Simulation summary

At the r2SCAN level, the (001) surface of AlVO4 (space group P-1) (ending in 3 O over Al, from the bulk band edges) shows a conduction band minimum below the vacuum level of 4.60 eV.

According to r2SCAN+U, the Tutton salt Cs2Mn(SO4)2·6H2O (10-2) surface (terminated by H over H and H) has a local moment on the manganese atoms nearest the surface of 4.27 μB.

According to r2SCAN+rVV10 with HSE06 band edges, antisite Te on the Ga sublattice in GaAlTe3 (space group Cc) has a transition level ε(0/−1) measured from the VBM of 0.61 eV, a transition level ε(0/−1) measured down from the CBM of 0.79 eV, a transition level ε(−1/−2) measured from the VBM of 1.25 eV, a transition level ε(−1/−2) measured down from the CBM of 0.15 eV, a transition level ε(−2/−3) measured from the VBM of 1.38 eV and a transition level ε(−2/−3) measured down from the CBM of 0.02 eV.

According to HSE06, interstitial Zn in ordered Cd0.125Zn0.875Se (space group F-43m) (remark: further charges may be stable) has a transition level ε(+2/+1) measured from the VBM of 2.13 eV, a transition level ε(+2/+1) measured down from the CBM of 0.08 eV, a transition level ε(+1/0) measured from the VBM of 2.19 eV and a transition level ε(+1/0) measured down from the CBM of 0.02 eV.

According to HSE06, Cl on the O site in CaWO4 (space group I41/a) (remark: further charges may be stable) has a transition level ε(+1/0) measured from the VBM of 3.70 eV and a transition level ε(+1/0) measured down from the CBM of 1.98 eV.

At the r2SCAN with HSE06 band edges level, a H interstitial defect in rhombohedral BaBiO3 (space group R-3) (in the growth that favours it most) (remark: further charges may be stable) shows a formation energy for EF in the middle of the band gap of 0.66 eV.

At the HSE06 level, the (010) surface of MnSeO3 (space group P21/c) (ending in Se (out of SeO) over half a plane of Mn2O4, O (out of SeO), O, Mn, O, SeO, SeO, O, Mn, O and SeO, from the bulk band edges) shows a conduction band minimum below the vacuum level of 1.91 eV.

At the r2SCAN level, the Mg2V2O7 (010) surface (space group P-1) (terminated by O over O, O and Mg2V, from the bulk band edges) shows an ionization energy of 7.96 eV.

At the r2SCAN with HSE06 band edges level, O on the F site in ZnAu2F8 (space group P21/c) (site 4e at 0.07 0.1 0.19) (remark: further charges may be stable) shows an emission FWHM at 300 K for hole capture in charge state -1 of 0.47 eV.

At the r2SCAN with HSE06 band edges level, an O monovacancy in K3B6O10Br (space group R3m) (site 3a at 0 0 0.66) (remark: further charges may be stable) shows a N_unpaired (q = +2) of 0.00, a N_unpaired (q = +1) of 1 and a N_unpaired (q = 0) of 0.00.

According to HSE06, Se on Bi's site in YBiSe3 (space group P21/m) has a transition level ε(+1/0) measured from the VBM of 0.85 eV, a transition level ε(+1/0) measured down from the CBM of 1.07 eV, a transition level ε(0/−1) measured from the VBM of 0.86 eV, a transition level ε(0/−1) measured down from the CBM of 1.06 eV, a transition level ε(−1/−3) measured from the VBM of 1.23 eV and a transition level ε(−1/−3) measured down from the CBM of 0.69 eV.

According to r2SCAN with HSE06 band edges, Cl on the O site in Li8Nb2O9 (space group P-1) (site 2i at 0.42 0.36 0.06) (remark: further charges may be stable) has a N_unpaired (q = +1) of 0.00 and a N_unpaired (q = 0) of 1.

At the r2SCAN level, the Th3In5 (110) surface (space group Cmcm) (terminated by In over Th) shows an electron work function of 3.84 eV.

According to r2SCAN, Zn_i diffusion in hexagonal BN (space group P63/mmc) (q = 0) has a 2D migration barrier in the (0 0 1) plane of 0.04 eV.

At the r2SCAN level, the La4Ti3O12 (01-12) surface (space group R-3) (terminated by O over Ti, from the bulk band edges) shows an ionization energy of 6.29 eV.

At the r2SCAN+U level, CaCrF5 (space group C2/c) shows a computed energy band gap of 3.37 eV.

According to HSE06, Be on Si's site next to Ge on Si's site in 4H-SiC (space group P63mc) has a transition level ε(0/−1) measured from the VBM of 0.35 eV, a transition level ε(0/−1) measured down from the CBM of 2.79 eV, a transition level ε(−1/−2) measured from the VBM of 1.14 eV and a transition level ε(−1/−2) measured down from the CBM of 2.00 eV.

At the r2SCAN+rVV10 level, the MgMnSe2 (001) surface (space group P-4m2) (terminated by half a layer of Mg over Se) shows a surface formation energy of 0.88 J m⁻².

At the r2SCAN+rVV10 with HSE06 band edges level, antisite Tb on the Cs sublattice in Cs3Tb2DyS6 (space group C2/m) (site 4g at 0 0.33 0, in the growth that favours it most) (remark: further charges may be stable) shows a formation energy for EF in the middle of the band gap of 0.75 eV.

According to r2SCAN, the SrZr(PO4)2 (011) surface (space group P-1) (terminated by O (out of 3 O) over 2 O (out of 3 O) and O) has a change in distance of the outermost O atoms from the slab midplane on relaxation of -0.06 Å.

According to HSE06, a H interstitial defect in AgCuO2 (space group C2/m) has a transition level ε(+1/0) measured from the VBM of 0.13 eV and a transition level ε(+1/0) measured down from the CBM of 0.76 eV.

According to r2SCAN, the Ba5Ga5Sn (10-10) surface (space group P-6m2) (terminated by 2 Ba over 2 Ga) has an electron work function of 2.35 eV.

According to r2SCAN, the (110) surface of Be2SeS (space group I-42d) (ending in Be2SeS over Be2SeS) has a surface formation energy of 0.62 J m⁻².

According to r2SCAN, the Cr2N (0001) surface (space group P-31m) (terminated by half a layer of N over Cr) has a surface formation energy of 2.30 J m⁻².